Calculations on a two-atom system of uncharged Ne and Cd in free space (CM-frame energies, classical scattering off the repulsive wall of the lowest electronic state found) with scalar-relativistic MP2 (remark: not checked against measurements) yield a σm at 100 eV of 3.44 Å², a σm at 300 eV of 1.99 Å², a σm at 1000 eV of 0.980 Å² and a σm at 3000 eV of 0.459 Å².
With PBEsol on HSE06 geometries, we obtain for H at an interstitial site (Hᵢ) in tetragonal HfO₄Si in I4₁/amd (charge 0, spin 1/2, about C2 symmetry, nucleus: H with 2 Si at 1.91 Å and 4 O at 1.92 to 2.04 Å, part of the defect and with the most spin) (remark: this charge is never the stable one) an isotropic hyperfine constant a of the ¹H nucleus of 1083 MHz, a ¹H anisotropic hyperfine constant b (A∥ = a + 2b) of -5.73 MHz and a spin-up minus spin-down electron count in the atom's Voronoi cell of 0.538 electrons.
With DD-r²SCAN, we obtain for substitutional Hg (HgC) in cubic diamond (C) (total spin moment of 3 μB in the +1 charge state and 2 μB in the 0 charge state) (remark: the spin is unsure) an ε(+/0) − Ev of 1.91 eV and an Ec − ε(+/0) of 3.67 eV.
With optB88-vdW//r²SCAN+rVV10, we obtain for tricarbonyl(trimethylenemethane)ruthenium adsorbed on a full inhibitor layer of bis(dimethylamino)dimethylsilane (bound by SiMe2(NMe2)2 → SiC6H17N2* + ½ H2; 2.0 per nm²), less one molecule per cell, on bare Mo(110) surface (slab cell with a surface area of 1.54 nm²) (remark: not checked against measurements; the adsorbed molecule has taken so much charge that it has all but reacted; the inhibitors move aside, over an unknown barrier) an energy change on adsorption of the intact molecule (negative if bound) of -4.65 eV.
With HSE06 (relaxed in HSE06) + transition-state theory with r²SCAN prefactors, we obtain for O-vacancy defect in an a-In-Ga-O film composition of In:Ga = 1:5 (atomic) (sample-averaged) (remark: a learned potential made the glass; not checked against measurements) a log10 D (cm²/s) at 100 °C, EF at the CBM, with trapping in charge state 0 of -25.1, a log10 D (cm²/s) at 200 °C, EF at the CBM, with trapping in charge state 0 of -20.0, a log10 D (cm²/s) at 300 °C, EF at the CBM, with trapping in charge state 0 of -16.7 and a log10 D (cm²/s) at 400 °C, EF at the CBM, with trapping in charge state 0 of -14.4.
With r²SCAN+rVV10, we obtain for a C atom (in C2H8N, which has no bond to the surface; bonded to 3 H and N; one of 2 alike) of reacted HNMe2 (turned into C2H8N (with H from the slab, with no bond to the surface)) on TiN(111), with a full layer of O in the places of the next N, and H on one O in three (coverage 1.08 per nm²) (remark: an idealized termination; other products may be lower) a carbon–hydrogen bond length of 1.09 Å, a carbon–nitrogen bond length of 1.47 Å and a Δz above the uppermost heavy atom of the adsorbate-free surface of 2.8 Å.
Calculations on an O atom (bonded to 2 In and 1 Ga; 3.84 Å from the defect) at an O vacancy holding one H (charge -1; as H on metal; the missing O was bonded to 1 In, 1 Ga and 1 Zn; nearest metals Zn at 1.6 Å, Ga at 2.1 Å, In at 2.7 Å, In at 3.6 Å and In at 3.7 Å) in amorphous InGaZnO₄ with a low mass density of 5.24 g cm⁻³ with DFT-r2SCAN (remark: such values missed their lab check; a learned potential made the glass; metals trap two of the electrons, and in HSE06 such forms are almost never as stable as charge +1; includes a lasting rearrangement of the glass) yield a NQCC C_Q for ¹⁷O of 5.01 MHz and an asymmetry parameter of the nuclear quadrupole interaction of 0.67.
With r²SCAN molecular dynamics, we obtain for the recoil ejection of AlF from the surface of fluorinated α-Al2O3(0001), with 15.3 bridging F per nm² (kick along the outward normal to the group AlF as a whole with ligands that it shared with its neighbours, which has 3 Al-O, 2 Al-F and 1 F-Al bonds to the surface and whose Al lies 0.84 Å below the highest atom, 1.37 nm² cell at 0 K, one trajectory after a recoil of 7.416 eV) (remark: may be off, as the trajectory didn't conserve energy well) a maximum slab-atom displacement d_max as the AlF₃ clears the surface of 0.40 Å.
Calculations on Cu at an interstitial site (Cuᵢ) in monoclinic O₂Zr (μi = μi(pure element) for every species) with rev-vdW-DF2 with HSE06 band edges (remark: a lower state may be missing; not checked against measurements) yield a ΔHf (EF = E_VBM + Eg/2) of 2.08 eV and a favored charge state for the Fermi level at the gap center of 1 e.
With ωB97M-V/SMD//B3LYP-D4, we obtain for the transition state in the aqueous cleavage of the Zr-O bond of Zr(OH)3-OZr(OH)3 (a cluster model of ZrO2) by NH2OH (by its O) (3 further explicit waters, etchant at 1 mol/L, direct path with no adduct; at this point: Zr-O forms and Zr-O breaks) a WBI of the Zr–O bond to the leaving group of 0.04, an intrinsic atomic orbital (IAO) charge on the Zr center of 1.70 e and an intrinsic atomic orbital (IAO) charge of the departing oxygen of -0.88 e.
With transition-state theory on r²SCAN+rVV10, we obtain for the reaction O-SiHMe2* + H2O → O-SiMe2(OH)* + H2 (co-reactant's ligand exchange; following O-H* + SiH2Me2 → O-SiHMe2* + H2; the grafted Si is bonded to one O of the surface) on amorphous SiO₂ with 4.1 OH/nm² (lateral cell area of 1.45 nm²) (remark: this method missed its lab check on barriers; one patch of a glass that a learned potential made) a log10 of the rate constant in s⁻¹ from the adsorbed state at 300 °C of 0.8 and a log10 of the rate constant in s⁻¹ from the adsorbed state at 400 °C of 2.2.
With rev-vdW-DF2 on r²SCAN+rVV10 geometries, we obtain for single-atom Pt on a free-standing graphene monolayer with a 4-atom vacancy (central C + 3 first neighbours) (remark: the same calculation in r2SCAN+rVV10 missed its lab check) a binding energy at the most stable site, relative to the free atom (positive = bound) of 5.23 eV and an energy at the most stable site relative to an adatom on the pristine sheet of -3.37 eV.